We ran r²SCAN on indium on the gallium site (In_Ga) (site 5 of 5) in Ga5Al2Sb7 (space group Cm) (site fraction 1/15) (remark: doubtful: it includes the strain energy of another functional's geometry) and found that its substitution energy is 0.06 eV.
We ran HSE on Ra2LaOsO6 (space group Fm-3m) (remark: not the ground state) and found that its calculated band gap is 1.86 eV.
When Pt substituting for Fe (next to 4 Fe and 4 Ga) in D03 Fe3Ga (space group Fm-3m) (1 in 24) is calculated with r2SCAN+rVV10, the spin polarisation near the Fermi level is -50.21 %, the net spin moment of the cell is 58.37 μB and the largest spin moment on one atom is 2.788 μB.
We ran PBEsol+DMFT on a neutral strontium vacancy defect (Vac_Sr) in BaSr2CrF8 (space group P-1) (36-atom host supercell) and found that its largest lasting moment of a d shell in the paramagnet is 3.937 μB and its largest instantaneous moment of a d shell is 3.965 μB.
When La3PS2 (space group C2/m) is calculated with PET-MAD-S 1.6 (machine-learned potential), the volume is 26.1 Å³ per atom.
We ran r²SCAN on palladium on the nickel site (Pd_Ni) in Hf3Fe2Ni (space group P4/mmm) (site fraction 1/4) and found that its substitution energy is -0.30 eV.
When Be3ZnS2Se2 (space group Cmm2) is calculated with r2SCAN0, the calculated widest gap near the Fermi level is 4.325 eV and the calculated gap between filled and empty levels is 4.325 eV.
When TiGaO3 (space group R3c) is calculated with HSE, the largest spin moment on one atom is 0.887 μB.
We ran HISS on the NbCoGe(110) surface (space group F-43m) (18.0 Å slab) and found that its electron affinity is 3.97 eV.
When As substituting for Se in Zn3Se2Te (space group I-4m2) (1 in 10) is calculated with HSE (remark: doubtful: it includes the strain energy of another functional's geometry), the substitution energy is 2.38 eV.
When gallium on the hafnium site (Ga_Hf) in rocksalt hafnium(III) nitride (site fraction 1/16) is calculated with GGA-PBEsol, the density of states within about 0.4 eV of the Fermi level is 0.296 states/eV per atom.
When the (110) surface of Pd5Sn (space group Cmme) (4.5 Å film) is calculated with WC, the density of states within about 0.2 eV of the Fermi level is 1.011 states/eV per atom.
When the VNbO4(010) surface (space group Cmm2) (10.0 Å slab) is calculated with HSE (remark: doubtful: it includes the strain energy of another functional's geometry), the surface energy is 0.51 J/m².
We ran GGA-PBEsol on La2AuGe (space group P21/m) and found that its density of states within about 0.4 eV of the Fermi level is 0.959 states/eV per atom.
When indium on the zinc site (In_Zn) (next to 8 Hf, 1 Pt and 5 Zn) in Hf5PtZn4 (space group P4/mmm) (site fraction 1/16) is calculated with SevenNet-0 (machine-learned potential) (remark: doubtful: it relaxed to a cell whose proportions differ from the given one's by over 8%), the substitution energy is 0.32 eV.
We ran r²SCAN on Au3Cu13 (space group Amm2) and found that its lattice constant a is 7.285 Å, its lattice constant b is 7.427 Å and its lattice constant c is 7.505 Å.
When Heusler FeCo2Ge (space group Fm-3m) is calculated with r²SCAN (remark: doubtful), the spin polarisation near the Fermi level is 17.80 %.
We ran r²SCAN on silver on the magnesium site (Ag_Mg) (site 1 of 2) in β-magnesium molybdate (space group C2/m) (site fraction 1/4) and found that its net spin moment of the cell is 1 μB and its largest spin moment on one atom is 0.492 μB.
When indium on the palladium site (In_Pd) (site 2 of 2) in D024 TiPd3 (site fraction 1/36) is calculated with SevenNet-0 (machine-learned potential), the substitution energy is 0.46 eV.
When a neutral strontium vacancy defect (Vac_Sr) (site 1 of 2) in Sr3Fe2SnO9 (space group P-3) (supercell size: 45 atoms, reference: pure elements) is calculated with GGA-PBEsol, the defect formation energy is 7.53 eV.
When silicon on the niobium site (Si_Nb) in delta′-niobium(III) nitride (space group P63/mmc) (site fraction 1/18) is calculated with r2SCAN+rVV10, the density of states within about 0.4 eV of the Fermi level is 0.235 states/eV per atom.
We ran HSE on the (110) surface of MgAu2Sn (space group Fm-3m) (7.1 Å film) and found that its calculated band gap is 0.00 eV.
We ran r²SCAN on the Zr8CN2(001) surface (space group C2/m) (9.7 Å slab) and found that its density of states within about 0.2 eV of the Fermi level is 1.025 states/eV per atom.
When zirconium on the titanium site (Zr_Ti) (5-fold site) in HfTi2GeO8 (space group Cm) (site fraction 1/6) is calculated with AM05 (remark: doubtful: it includes the strain energy of another functional's geometry), the substitution energy is -0.96 eV.
When a neutral nickel vacancy defect (Vac_Ni) (next to 2 In, 6 Ni and 3 Sb) in Ni6In2BiSb (space group P-6m2) (30-atom host supercell) is calculated with HSE12s, the density of states within about 0.4 eV of the Fermi level is 0.397 states/eV per atom.
When Mn3FeB4 (space group Pm) is calculated with GGA-PBEsol, the lattice constant a is 4.051 Å, the lattice constant b is 2.958 Å and the lattice constant c is 5.347 Å.
When neutral sulfur on the selenium site (S_Se) in Y2SSe2 (space group Immm) (35-atom host supercell) is calculated with r²SCAN, the mean outward shift of the defect site's first shell of neighbours is -0.050 Å and the largest shift of a host atom is 0.089 Å.
When Nb3ON2 (space group P4/mmm) is calculated with RPA@r2SCAN (remark: doubtful: the cell and its end members may not have kept one structure), the energy of mixing from NbO and NbN in the Pm-3m structure is -89.57 meV/atom.
We ran HISS on the (010) surface of Ag2SiSeTe2 (space group Cmc21) (7.4 Å film) (remark: doubtful: it includes the strain energy of another functional's geometry) and found that its surface energy is 0.17 J/m².
We ran BEEF-vdW on a 2D sheet of Sn3ZnO4 (space group Amm2) (1 layer thick) and found that its hole mass (harmonic mean over directions) is 5.297 m_e.
We ran HSE on indium on the mercury site (In_Hg) in Ag2HgSiS4 (space group I-42m) (site fraction 1/4) (remark: doubtful) and found that its calculated widest gap near the Fermi level is 0.930 eV, its net spin moment of the cell is 0.250 μB and its largest spin moment on one atom is 0.080 μB.
When Mg2Ir3Zn3 (space group Amm2) is calculated with r²SCAN, the lattice constant a is 2.866 Å, the lattice constant b is 11.84 Å, the lattice constant c is 7.007 Å, the density is 11.47 g/cm³, the mean distance to the nearest neighbour is 2.606 Å and the shortest distance between two atoms is 2.582 Å.